DFT results

1. SnSrNCl in R3m: DFT (PBEsol) (remark: doubtful) harmonic average of the effective mass of holes over crystal directions 0.932 mₑ
2. GeSi2N4 in Cc, uniaxial ε_[010] = +1%, ε⊥ = 0: GFN1-xTB (tight binding) (remark: doubtful) harmonic average of the effective mass of holes over crystal directions 2.799 mₑ
3. In2Sc2YN5 in R3m: revPBE harmonic average of the effective mass of holes over crystal directions 0.432 mₑ
4. TiZrHf2O8 in R3m, 4 GPa: r2SCAN meta-GGA harmonic average of the effective mass of holes over crystal directions 0.744 mₑ